According to r²SCAN+rVV10, the Er-Cu-Ag compound ErCu4Ag in F-43m, No. 216 has a volume of 14 Å³ per atom. At the the study of a defect (r²SCAN, against HSE06's band edges, with one trapped carrier's self-interaction removed) level, an interstitial K atom (K_i) in YAl2N3 (yttrium aluminum nitride) in Cmc2_1, No. 36 shows a defect's formation energy in mid-gap, under the growth that favours it of 5.92 eV. According to r²SCAN+rVV10, Sr3Sn2O7 (strontium tin oxide) in Cmcm, No. 63 has an energy of formation of -2.7 eV per atom. At the r2SCAN level, the Lu-Ni-Hg compound Lu2Ni2Hg in Cmmm, No. 65 shows a bulk modulus of 95 GPa. According to r²SCAN+rVV10, CuSbSe in Pnma, No. 62 has a net moment of 0.0 μB per atom. At the r2SCAN level, the Sc-Pd-Ga compound ScPdGa in Pnma, No. 62 shows an elongation of the equilibrium shape of 1.02, a flatness of the equilibrium shape of 1.23, a share of the equilibrium shape on its main form of face of 28 %, a mean surface energy of the equilibrium shape of 1.417 J/m², a formation energy of a 5 nm particle of -0.699 eV per atom and a sphericity of the equilibrium shape of 0.94. At the r²SCAN+U+rVV10 level, Bi2MgO6 in P42/mnm shows a bulk modulus of 147 GPa. According to r2SCAN, a neutral vacant Th site (Va_Th) in Th-Rh-In compound ThRhIn in P-62m, No. 189 (Th-rich) has a defect formation energy of 3.4 eV.